Formula & Symmetry & Case & Method & Remark & Formation energy [eV] \\
\hline
hexagonal Mg6YAg4 & P-6m2 & neutral vacant magnesium site (4-fold site), supercell size: 33 atoms, reference: pure elements & GAM & doubtful: it includes the strain energy of another functional's geometry & 0.59 \\
tetragonal HfTiGe & P4/nmm & neutral oxygen interstitial, supercell size: 24 atoms, reference: pure elements & DFT (PBEsol) & - & -4.48 \\